First-principles data

At the WC level, a sheet of MoS2 shows an average in-plane Young's modulus Y2D of 132.3 N/m. According to GGA-PBE, Pb2HfTiO6 [Pmm2] (-0.8% biaxial strain in the (001) plane) (remark: doubtful) has an average electron effective mass of 1.20 m0. According to r²SCAN, SnEuN2 [P3m1, trigonal] (remark: doubtful) has a spin polarisation of the electronic states near the Fermi level of 83.51 %. At the r2SCAN+rVV10 level, BaPbHf2O6 [P4/mmm] (at 2.5 GPa) shows an average electron effective mass of 0.80 m0.